{"formula": "HfTiInN", "sg": "P-3m1", "xc": "optB88-vdW", "DOS near EF (about ±0.2 eV) [states/eV per atom]": 0.422}
{"formula": "Ag3Ga2Al6", "sg": "R-3m", "case": "In on the Al site (next to 9 Al and 3 Ga), substituted fraction x = 1/24", "xc": "DFT-LDA", "remark": "doubtful", "DOS near EF (about ±0.4 eV) [states/eV per atom]": 0.330}
{"formula": "MgHgS2", "sg": "Pmc2_1", "case": "neutral vacant Mg site, supercell size: 32 atoms, reference: pure elements", "xc": "BEEF-vdW", "remark": "doubtful: it includes the strain energy of another functional's geometry", "formation energy [eV]": 5.50}
{"formula": "Y7TaIr6Au2", "sg": "I4mm", "case": "close pair", "xc": "HSE06 hybrid DFT", "DOS near EF (about ±0.4 eV) [states/eV per atom]": 0.451}